Calculated properties

ordered Ag2HgSi0.5Ge0.5Se2Te2 (C2) by r2SCAN meta-GGA -> mean electron mass 0.06 m_e